1. 4H-carborundum, point defect Cu_C, 4H phase, Cu displaced from the quasi-cubic C site on relaxation, +3 charge state, without phonon-electron scattering, isotropic average: PBEsol (partly with r2SCAN force constants) + T-matrix and Boltzmann transport (remark: the same calculation in r2SCAN missed its lab check on dopants that give free carriers; the defect's scattering is probably a little low; may not be converged in the phonon mesh; rough, as it's largely extrapolated to long waves; from a small supercell, whose images affect the defect strongly) phonon heat conductivity for 1 × 10²¹ defects per cubic centimeter at room temperature 45.5 W m-1 K-1